## SiH2/TiN(100), clean surface, not dissociated, surface concentration 0.86E14 cm-2
r2SCAN+rVV10 results
shortest interfacial H-Ti bond, adsorbate H to substrate Ti: 2.05 Å
shortest interfacial Si-N bond, adsorbate Si to substrate N: 1.81 Å
largest change in Si-H bond length on adsorption: 0.067 Å

## B2H6 on the bare (101) surface of anatase TiO2, not dissociated, surface concentration 0.86E14 cm-2
r2SCAN+rVV10 results
shortest interfacial H-Ti bond, adsorbate H to substrate Ti: 2.44 Å
largest change in B-H bond length on adsorption: 0.011 Å